First-principles data

compound & space group & case & theory & remark & result & experiment \\
\hline
Au1 Cu1 S1 & #227 & - & an independent-particle absorption spectrum (r2SCAN, shifted to HSE06's gap) & - & threshold energy hν for an absorption coefficient of 1 per micron 2.66 eV; IPA optical dielectric constant 6.30; spread in the absorption edge across light polarizations 0.00 eV; calculated absorption onset relative to the band gap 0.00 eV & - \\
Li2CaPbF6 & Fm-3m & - & HSE & - & high-frequency dielectric constant 2.79; lowest zone-centre optical mode frequency -169 1/cm; top of the phonon spectrum at Γ with the LO–TO correction applied 572 1/cm & - \\
La2 Li1 O6 V1 & #14 & - & r²SCAN & without LO-TO splitting & highest phonon wavenumber at q = 0 (without LO–TO splitting) 720 1/cm & - \\
Ga12 P10 S1 Se2 & #4 & - & HSE & - & net spin moment 0.0 μB per atom & - \\
Ca3H4(CN2) & R-3m & - & r2SCAN+rVV10 & - & calculated density 2.01 g cm⁻³; energy relative to the most stable decomposition products 27 meV atom⁻¹; atomisation energy per atom 4.14 eV per atom & - \\
Ga$_2$(HPO$_3$)$_3$·4H$_2$O & #4 & - & HSE06 with spin-orbit coupling & - & spin splitting at the bottom of the conduction band with the HSE06 hybrid functional 0.000 meV; HSE06+SOC band gap 7.44 eV; VB-edge spin splitting Δ$_v$ from HSE06 2 meV; α$_R$ (CBM, HSE06) 0.00 eV Å; E$_g$^dir − E$_g$ (HSE06+SOC) 0.00 eV; valley splitting at the valence band maximum (HSE06) 0.000 meV & - \\
In2 K1 & #74 & - & a learned potential, which relaxed it where DFT didn't & - & MLIP-relaxed volume 30.81 Å^3/atom; ΔE$_f$ (MLIP-only relaxation) -0.180 eV per atom; energy above hull after MLIP-only relaxation -9 meV atom⁻¹ & - \\
Cs4 Lu1 O8 Sc3 & #1 & temperature: 300 & r²SCAN & - & lattice contribution to the thermal conductivity at 300 K, maximized over direction (Boltzmann equation, r2SCAN functional) 1.06 W/mK; isotope-pure κ$_{ph}$ at T = 300 K, averaged over directions (BTE, r2SCAN) 0.94 W/mK; four-phonon contribution to the total scattering rate of heat-carrying phonons at 300 K (BTE, r2SCAN) 26 %; phonon MFP at 50% of cumulative κ$_L$ at 300 K from the Boltzmann transport equation with r2SCAN 1.6 nm & - \\
Ce1 Rh6 Si4 & #187 & - & r²SCAN & - & ΔH$_f$ -1.0 eV per atom & - \\
LaAgNb4O12 & Pm & - & HSE & - & calculated bandgap 3.0 eV & - \\
F6 Ge1 Hg3 & #12 & - & HSE & - & calculated lowest direct bandgap 2.96 eV & - \\
Li7 Mo2 Ni1 O10 & #2 & - & r²SCAN & the magnetic order is undecided & largest atomic magnetic moment 1.58 μ_B; μ_0M_s 0.07 T; absolute DOS spin polarization at E$_F$ 100 %; E(lowest non-FM order) − E(FM) 2 meV per magnetic atom & - \\
chalcopyrite CuFeS$_2$ & - & - & r²SCAN & - & calculated density 4.23 g cm⁻³; energy relative to the most stable decomposition products -82 meV atom⁻¹; atomisation energy per atom 4.16 eV per atom & density = 4.28 g/cm³ (chalcopyrite, given as specific gravity of mineral) \\
Ti2TcPt & Fm-3m & - & r²SCAN & - & resistivity ρ at 300 K 32 μΩ·cm & - \\
Cs1 Se3 Y1 Zn1 & #63 & - & r²SCAN & - & net spin moment 0.0 μB per atom & - \\
Ba2Mg3GeSb2 & P63/mmc & gap: HSE06, wavelength: 589, thickness: 50 & r2SCAN with independent particles and HSE06's gap, where absorption reaches 1 per μm & by direct transitions alone, 0.42 eV above the indirect gap & threshold energy hν for an absorption coefficient of 1 per micron 1.18 eV & - \\
beta-NaFeO2-type ZnGeN$_2$ & - & - & r²SCAN & - & calculated lowest direct bandgap 2.30 eV & band gap = 3.3 eV (approximate value) \\
Rb4ZnBeO4 & I222 & - & HSE & - & calculated bandgap 3.6 eV & - \\
O4 Sb1 V1 & #9 & - & r2SCAN+rVV10 & - & net spin moment 0.0 μB per atom & - \\
Cl4 Cs2 Se1 Zr1 & #99 & - & r2SCAN, of the electrons alone, at long wavelengths & - & optical index n 1.809; n$_{max}$ − n$_{min}$ 0.477 & - \\
Li1 Pt2 Ti1 & #139 & - & r²SCAN & - & net spin moment 0.0 μB per atom & - \\
N1 Na1 O2 & #44 & - & r²SCAN & - & highest piezoelectric coupling k² for thickness-longitudinal vibration 1.1 %; maximum longitudinal piezoelectric coefficient d$_{33}$ 8.9 pC/N; e$_{33}$,max 0.11 C/m2; highest e$_{31}$,f of a substrate-clamped film 0.22 C/m2; maximum longitudinal piezoelectric voltage coefficient 248.8 mV m/N; maximum energy harvesting figure of merit e$_{31}$,f²/ε 1.4 GPa & - \\
Mo3 Nb1 & #225 & - & r²SCAN & - & net spin moment 0.0 μB per atom & - \\
Cl3 K1 Sn1 & #62 & - & HSE & - & calculated bandgap 3.9 eV & - \\